Simulation summary

[r²SCAN+rVV10] amorphous tin-germanium-silicon-tellurium (14 at.% Sn, 23 at.% Ge, 6 at.% Si and 57 at.% Te) (remark: a learned potential made the glass; its conductivities tend to be high): Cahill-Pohl minimum thermal conductivity at 300 K = 0.27 W/mK, high-temperature k_min from the Cahill model = 0.28 W/mK, longitudinal speed of sound = 2.44 km s⁻¹, transverse acoustic velocity = 1.33 km s⁻¹
[r²SCAN+rVV10] amorphous Al53Si29B18 oxide (remark: a learned potential made the glass): Cahill-Pohl minimum thermal conductivity at 300 K = 1.2 W/mK, high-temperature k_min from the Cahill model = 1.4 W/mK, longitudinal speed of sound = 6.43 km s⁻¹, transverse acoustic velocity = 3.72 km s⁻¹
[r²SCAN+rVV10] amorphous Al59Hf41 oxide (remark: a learned potential made the glass): Cahill-Pohl minimum thermal conductivity at 300 K = 1.2 W/mK, high-temperature k_min from the Cahill model = 1.4 W/mK, longitudinal speed of sound = 5.96 km s⁻¹, transverse acoustic velocity = 3.18 km s⁻¹
[r²SCAN+rVV10] amorphous Si22.4Y13.1O64.5 (remark: a learned potential made the glass): Cahill-Pohl minimum thermal conductivity at 300 K = 0.97 W/mK, high-temperature k_min from the Cahill model = 1.1 W/mK, longitudinal speed of sound = 5.33 km s⁻¹, transverse acoustic velocity = 2.96 km s⁻¹
[r²SCAN+rVV10] amorphous TiO2 (remark: a learned potential made the glass): Cahill-Pohl minimum thermal conductivity at 300 K = 1.2 W/mK, high-temperature k_min from the Cahill model = 1.5 W/mK, longitudinal speed of sound = 6.55 km s⁻¹, transverse acoustic velocity = 3.47 km s⁻¹
[r²SCAN+rVV10] amorphous Zn20.8Ge12.5In8.3O58.3 (remark: a learned potential made the glass): Cahill-Pohl minimum thermal conductivity at 300 K = 0.89 W/mK, high-temperature k_min from the Cahill model = 0.98 W/mK, longitudinal speed of sound = 4.84 km s⁻¹, transverse acoustic velocity = 2.44 km s⁻¹
[r²SCAN+rVV10] amorphous In77Sn23 oxide (remark: a learned potential made the glass): Cahill-Pohl minimum thermal conductivity at 300 K = 0.89 W/mK, high-temperature k_min from the Cahill model = 0.99 W/mK, longitudinal speed of sound = 4.97 km s⁻¹, transverse acoustic velocity = 2.48 km s⁻¹
[r²SCAN+rVV10] amorphous Zn13.4Al13In11.7Sn3.8O58.1 (remark: a learned potential made the glass): Cahill-Pohl minimum thermal conductivity at 300 K = 1.0 W/mK, high-temperature k_min from the Cahill model = 1.1 W/mK, longitudinal speed of sound = 5.48 km s⁻¹, transverse acoustic velocity = 2.78 km s⁻¹
[r²SCAN+rVV10] amorphous In13.6Zn9.7Ge8.2Sn7.4O61.2 (remark: a learned potential made the glass): Cahill-Pohl minimum thermal conductivity at 300 K = 0.92 W/mK, high-temperature k_min from the Cahill model = 1.0 W/mK, longitudinal speed of sound = 5.00 km s⁻¹, transverse acoustic velocity = 2.56 km s⁻¹
[r²SCAN+rVV10] amorphous Si24.6Al10.5O64.9 (remark: a learned potential made the glass): Cahill-Pohl minimum thermal conductivity at 300 K = 1.1 W/mK, high-temperature k_min from the Cahill model = 1.3 W/mK, longitudinal speed of sound = 6.11 km s⁻¹, transverse acoustic velocity = 3.63 km s⁻¹
[r²SCAN+rVV10] amorphous Zn19.6In11.1Si6.4Ga5.5O57.4 (remark: a learned potential made the glass): Cahill-Pohl minimum thermal conductivity at 300 K = 0.95 W/mK, high-temperature k_min from the Cahill model = 1.1 W/mK, longitudinal speed of sound = 5.14 km s⁻¹, transverse acoustic velocity = 2.57 km s⁻¹
[r²SCAN+rVV10] amorphous Sb18Se82 (remark: a learned potential made the glass; its conductivities tend to be high): Cahill-Pohl minimum thermal conductivity at 300 K = 0.24 W/mK, high-temperature k_min from the Cahill model = 0.24 W/mK, longitudinal speed of sound = 2.09 km s⁻¹, transverse acoustic velocity = 1.12 km s⁻¹